Computed values

Q: What does r²SCAN give for the (110) surface of Ti2Ni2AlBi (I-42d) (8.3 Å film)?
A: The surface energy is 1.81 J/m2.

Q: What does HSE give for a neutral N interstitial in Sc2GaAlN4 (I-4) (32-atom cell)?
A: The calculated gap between filled and empty levels is 1.627 eV, the net spin moment of the cell is 1 μB and the largest spin moment on one atom is 0.183 μB.